Calculated properties

Q: What does PET-OMat-S (machine-learned potential) give for BiScS3 (P-1) (P-1 order with 75% unlike pairs)?
A: The bulk modulus B is 37 GPa.

Q: What does HSE give for Pb3CaGe2O8 (C2) (+0.5% uniaxial strain along [010])?
A: The lattice parameter a is 6.967 Å, the b is 9.893 Å, the unit cell dimension c is 6.958 Å, the mass per unit volume is 7.123 g/cm³, the mean nearest-neighbour (NN) spacing is 1.933 Å and the minimum first-shell coordination distance d_min of Ca is 2.370 Å.

Task: estimate the HSE result for AgHgPS2O2 (C2).
Answer: formation enthalpy -0.88 eV atom⁻¹

Q: What does GGA-PBEsol give for CaSiP2O8 (C2/c)?
A: The average electron effective mass is 0.51 mₑ.

Task: estimate the r2SCAN+D3(BJ) result for TeAs2 (P-3m1) (at 1 GPa).
Answer: calculated Eg 0.00 eV

Q: What does RS-DDH give for C10H8N2 (P21/c)?
A: The calculated Eg is 5.80 eV.

Task: estimate the r²SCAN result for Sc4In3S (Cmmm).
Answer: mass per unit volume 4.967 g/cm³, mean nearest-neighbour (NN) spacing 2.727 Å, lattice parameter a 9.360 Å, b 11.44 Å, unit cell dimension c 3.474 Å and average distance from the S site to its 6 nearest neighbors 2.579 Å

Q: What does HSE give for Si7Ge2Sn5 (R3m) (at 3 GPa)?
A: The calculated Eg is 0.51 eV.

Q: What does GGA-PBEsol give for delafossite PdCoO2 (R-3m)?
A: The cell volume per atom is 10.1 Å^3/atom.

Task: estimate the HSE result for paraelectric Al2BaO4 (+1.2% uniaxial strain along [0001]) (remark: doubtful).
Answer: harmonic mean of the directional hole effective masses 2.067 mₑ

Task: estimate the r²SCAN result for Co3SiGe2 (P-3m1) (remark: doubtful).
Answer: cell volume per atom 11.7 Å^3/atom

Task: estimate the r²SCAN result for Nb4Li4SO7 (Cm) (+0.75% biaxial strain in the (001) plane).
Answer: average electron effective mass 2.41 mₑ

Task: estimate the HSE06+D3(BJ) result for C17H15AsO4 (P1).
Answer: calculated Eg^dir 4.016 eV and harmonic mean of the directional hole effective masses 2.582 mₑ

Q: What does PET-OMat-S (machine-learned potential) give for Cd2Zn5S5Se2 (R3m)?
A: The c44 is 22.31 GPa, the ν (Hill average) is 0.308, the vL (polycrystal) is 4.553 km s⁻¹, the transverse wave speed cT in a polycrystalline solid is 2.396 km s⁻¹ and the θD^el is 281.2 K.

Q: What does TPSS give for MnK3O4 (I-42m)?
A: The highest spin moment of any atom is 1.575 μB.

Task: estimate the GGA-PBEsol result for CuGa2PS2 (I-4m2) (+4.5% uniaxial strain along [001]).
Answer: calculated Eg 0.45 eV